Simulation summary

Crystal, Symmetry, Case, Theory, Remark, Result
Sc4CoAg3, P4/mmm, +2.4% uniaxial strain along [001], AM05, -, calculated energy band gap 0.00 eV
RePt3O6, Cmmm, -, DFT-HSE06, -, electronic density of states near the Fermi level (within about 0.2 eV) 0.226 states/eV per atom
ordered Sn0.1Ge0.3Si0.6, Imm2, -, optPBE-vdW, -, volume per atom 22.9 Å³/atom
half-Heusler TbPtSb, -, -, DFT-HSE06, -, max. atomic spin moment ms 5.934 μB
Sr3PbHf2O9, P-3m1, -, DFT-PBEsol, -, k (193 nm) 1.658
Ta2Pt3, Cmcm, -, DFT-PBEsol, -, electronic density of states near the Fermi level (within about 0.2 eV) 0.845 states/eV per atom
TaWCo3Cu, R3m, -, DFT-r2SCAN, -, volume per atom 12.8 Å³/atom
WCuNi6, P4/mmm, -, DFT-PBEsol, -, electronic density of states near the Fermi level (within about 0.2 eV) 0.771 states/eV per atom
KN3, R-3m, -, GW (G0W0 from HSE06), -, calculated lowest direct bandgap 7.704 eV
Mg3NbAu4, P4/mmm, -, mTASK, -, calculated energy band gap 0.00 eV
LaYTa2O8, C2, +1% biaxial strain in the (001) plane, DFT-r2SCAN, -, a-axis length 7.190 angstrom; unit-cell parameter b 11.33 angstrom; c lattice constant 5.124 angstrom; calculated density 7.524 g/cc; avg. NN distance rNN 1.977 angstrom; shortest Y–neighbor distance in the first coordination shell 2.332 angstrom
NaSrHfNbO6, P4_2/mmc, -, TPSSh, doubtful: it includes the strain energy of another functional's geometry, relative energy E_rel (reference: F-43m ordering) 6.337 meV/atom